YFe (R-3m, No. 166)
functional: r2SCAN+rVV10
log moment slope with log volume: 2.02
hydrostatic bulk modulus: 33.8 GPa

Co3AuN (Pm-3m, No. 221)
functional: r2SCAN meta-GGA
log moment slope with log volume: 0.49
hydrostatic bulk modulus: 215 GPa

FePd3Zn2 (P4/mmm)
functional: r2SCAN meta-GGA
log moment slope with log volume: 0.28
hydrostatic bulk modulus: 165 GPa

Hf4FeCuP2 (Pm, No. 6)
functional: r2SCAN meta-GGA
log moment slope with log volume: 2.51
hydrostatic bulk modulus: 158 GPa

Sc3CoSn (P63/mmc, No. 194)
functional: r2SCAN meta-GGA
log moment slope with log volume: 3.48
hydrostatic bulk modulus: 69.6 GPa

Ag7SiF12 (R-3)
functional: r2SCAN meta-GGA
log moment slope with log volume: -0.60
hydrostatic bulk modulus: 32.3 GPa

Nb3Co5B2 (P4/mbm, No. 127)
functional: r2SCAN meta-GGA
log moment slope with log volume: 0.90
hydrostatic bulk modulus: 241 GPa

ZrTiCo11 (Imm2)
functional: r2SCAN meta-GGA
log moment slope with log volume: 0.72
hydrostatic bulk modulus: 190 GPa